DFT results

r²SCAN predicts that an In atom (bonded to 5 O; 3.04 Å from the defect) at an O vacancy (charge +2; the missing O was bonded to 2 In and 1 Zn; nearest metals Zn at 2.4 Å, Zn at 2.6 Å, In at 2.7 Å, In at 3.0 Å and In at 3.1 Å) in amorphous In-Ga-Zn-O (In:Ga:Zn = 2:1:3) (remark: not checked against measurements; a learned potential made the glass; without the cell's charged background, about 0.2 eV higher per unit of positive charge; with the core hole its sign may differ) has a ΔEB(In 1s, initial state) with respect to the pristine-film In average of 0.17 eV and an initial-state contribution to the In 1s binding energy shift, referenced to the same atom with no defect present of 0.05 eV.

DD-RSH-CAM gives Rh substituting for Be (Rh_Be) in wurtzite beryllia in P63mc (remark: less sure for a partly filled d or f shell; the host's gap may be too wide) a (2+/+) CTL above the VBM of 2.40 eV, a (2+/+) CTL below the CBM of 9.26 eV, a (+/0) CTL above the VBM of 4.08 eV, a donor ionization energy (+/0) of 7.58 eV, an acceptor ionization energy (0/-) of 6.80 eV and a (0/-) CTL below the CBM of 4.86 eV.